compound  space group  theory  m_spin(Cr) [μ_B]
thallium chromium selenide (TlCr5Se8)  C2/m, no. 12  r2SCAN0  3.06